DFT results

According to PBEsol on rescaled r2SCAN geometries, a free-standing 0.45 nm diameter [100] nanowire of PtSi in Pnma (6 atoms per repeat, as Pt3Si3, 300 K, current along the wire) (remark: not checked against measurements; partly reconstructed from the ideal cut) has a G_ball (ΔEF = -0.2 eV) of 0.545 G₀, a G_ball (ΔEF = -0.1 eV) of 0.0244 G₀, a G_ball (ΔEF = +0.1 eV) of 0.0225 G₀ and a G_ball (ΔEF = +0.2 eV) of 0.526 G₀.
At the RPBE on rescaled r2SCAN geometries level, a freestanding [100]-oriented nanowire, 1.64 nm in diameter, of TaAs in I4_1md, tetragonal (42 atoms per repeat, as Ta21As21, 300 K, current along the wire) (remark: not checked against measurements; partly reconstructed from the ideal cut; functionals differ widely on its moments; its moments gain little, and may vanish with more k-points; the k-mesh may miscount a channel) shows a G_ball (ΔEF = -0.2 eV) of 4.41 G₀, a G_ball (ΔEF = -0.1 eV) of 4.19 G₀, a G_ball (ΔEF = +0.1 eV) of 4.53 G₀ and a G_ball (ΔEF = +0.2 eV) of 4.46 G₀.
According to PBEsol on rescaled r2SCAN geometries, a free-standing 1.52 nm diameter [110] nanowire of Au in Fm-3m (30 atoms per repeat, 300 K, current along the wire) (remark: not checked against measurements) has a ballistic Landauer conductance of 20.3 G₀, a ballistic conductance per unit cross-sectional area of 0.889 ×10¹⁵ S/m², a ratio of ballistic conductance per cross-sectional area to that of the bulk of 0.968 and an electrical conductivity normalized to the bulk value for the same constant relaxation time of 0.852.
According to RPBE on rescaled r2SCAN geometries, a freestanding [111]-oriented nanowire, 1.58 nm in diameter, of Al in Fm-3m, cubic (85 atoms per repeat, 300 K, current along the wire) (remark: not checked against measurements) has a G_ball (ΔEF = -0.2 eV) of 21.1 G₀, a G_ball (ΔEF = -0.1 eV) of 22.6 G₀, a G_ball (ΔEF = +0.1 eV) of 19.7 G₀ and a G_ball (ΔEF = +0.2 eV) of 19.6 G₀.